Simulation summary

Calculations on SF6 adsorbed on hydroxylated monoclinic HfO2(-111), with 2.3 terminal OH and 2.3 bridging OH per nm² (coverage 0.76 per nm², intact) with r2SCAN+rVV10 yield a closest bonding distance of adsorbate F to surface Hf of 2.59 angstrom and a largest change in S-F bond length on adsorption of 0.031 angstrom.